Computed values

Calculations on an O atom (bonded to 1 In and 3 Ga; 3.57 Å from the defect) at an O vacancy holding two H (charge 0; as two H on metals; the missing O was bonded to 3 In and 1 Zn; nearest metals Zn at 1.9 Å, In at 2.2 Å, In at 2.2 Å, In at 2.3 Å and Ga at 3.1 Å) in non-crystalline InGaZnO$_4$ formed by cooling at 3 kelvin per picosecond with HSE06 on r2SCAN geometries (remark: such values missed their lab check; a learned potential made the glass) yield a C_Q(¹⁷O) of -3.07 MHz.